Computed values

[LDA] hexagonal MoVSe4 in P-6m2, No. 187, -2.25% biaxial strain parallel to (0001): largest spin moment on one atom = 0.622 μB